Simulation summary

Task: estimate the DFT-PBEsol result for Ba2PbF6(1 0 0) surface (space group Immm) (film 4.3 angstroms in thickness).
Answer: calculated smallest direct gap 5.264 eV